Simulation summary

tetragonal Fe₅Co₆Pt₂Cu in P4mm was studied in optB88-vdW, where its density of states within about 0.4 eV of the Fermi level equals 0.865 states/eV per atom, its spin polarisation near the Fermi level equals -49.93 % and its largest spin moment on one atom equals 2.658 μB. γ-TiFeH₂ in Cmmm was studied in GGA-PBEsol, where its density of states within about 0.4 eV of the Fermi level equals 0.594 states/eV per atom and its largest spin moment on one atom equals 1.089 μB. orthorhombic TiTa₂Al₉ in Fmmm ((001) in-plane biaxial strain of +1.5%) was studied in GGA-PBE, where its density of states within about 0.4 eV of the Fermi level equals 0.269 states/eV per atom. Within GGA-PBE, trigonal CuCo in P3̄m1 (lattice parameters set to RhCo values) is found to have a density of states within about 0.4 eV of the Fermi level of 0.739 states/eV per atom and a largest spin moment on one atom of 1.772 μB. trigonal Re₄S₅Se₃ in P3m1 was studied in PBE+D3(BJ), where its density of states within about 0.4 eV of the Fermi level equals 0.745 states/eV per atom. Within DFT-LDA, RbFeH4 in P4/mmm (remark: not the ground state) is found to have a density of states within about 0.4 eV of the Fermi level of 0.820 states/eV per atom and a largest spin moment on one atom of 1.774 μB. rhombohedral Be₃MnAu₃Hg in R3 ((0001) plane strained biaxially by +3%, remaining dimensions unchanged) was studied in GGA-PBEsol, where its density of states within about 0.4 eV of the Fermi level equals 0.353 states/eV per atom, its largest spin moment on one atom equals 3.792 μB and its mean in-plane stress, positive in tension equals 7.213 GPa. AlPN2 in P3m1 was studied in rev-vdW-DF2, where its density of states within about 0.4 eV of the Fermi level equals 0.247 states/eV per atom. Within SCAN, orthorhombic HgSTe₄ in Pmmn (at 6 GPa) (remark: doubtful) is found to have a density of states within about 0.4 eV of the Fermi level of 0.423 states/eV per atom. Within PBE+D3(BJ), MoVS4 in P-3m1 (+1% uniaxial strain along [1-100]) is found to have a density of states within about 0.4 eV of the Fermi level of 0.272 states/eV per atom, a spin polarisation near the Fermi level of -19.29 %, a largest spin moment on one atom of 0.729 μB, an energy relative to the unstrained cell of 0.911 meV/atom and a uniaxial stress, positive in tension of 1.898 GPa. Within vdW-DF-C09, SnPb6Ge7 in C2 is found to have a density of states within about 0.4 eV of the Fermi level of 0.152 states/eV per atom. Within GGA-PBEsol, VSe2 in Pa-3 (at 3 GPa) (remark: doubtful) is found to have a density of states within about 0.4 eV of the Fermi level of 0.797 states/eV per atom and a spin polarisation near the Fermi level of 19.00 %. orthorhombic SrCa₂Pd₃O₆ in Cmmm was studied in GGA-PBE, where its density of states within about 0.4 eV of the Fermi level equals 0.405 states/eV per atom. trigonal MoReSn₂S₈ in P3m1 ((0001) in-plane biaxial strain of +1.5%) was studied in PBE+D3(BJ), where its density of states within about 0.4 eV of the Fermi level equals 0.215 states/eV per atom, its energy relative to the unstrained cell equals 6.525 meV/atom and its mean in-plane stress, positive in tension equals 3.494 GPa. cubic RbOs₂O₆ in Fd3̄m (+3% [001] uniaxial strain, lateral dimensions fixed) was studied in GGA-PBE, where its density of states within about 0.4 eV of the Fermi level equals 0.625 states/eV per atom. Within DFT-LDA, Mn3GaN in Pm-3m (no spin) is found to have a density of states within about 0.4 eV of the Fermi level of 1.430 states/eV per atom.